First-principles data

1. Al(111) on Bi4Si3O12(100), lattice match 3: r2SCAN+rVV10 (remark: this method failed a lab check: work of separation) work of separation per unit area 1.32 J m-2